Calculations on CsBa₄Sn₄ in Pmmn with r2SCAN+rVV10 (remark: the magnetic order is undecided) yield a max. atomic moment of 0.08 μ_B, a saturation magnetisation μ_0M_s of 0.02 T and a magnitude of the spin polarisation P at the Fermi energy of 25 %. With DFT (r2SCAN), we obtain for Nb15MnC16 in Im-3m (remark: the magnetic order is undecided) a max. atomic moment of 3.18 μ_B, a saturation magnetisation μ_0M_s of 0.00 T, a magnitude of the spin polarisation P at the Fermi energy of 0.00 % and a ferromagnetic stabilization energy relative to the lowest competing magnetic order of -1 meV per magnetic atom.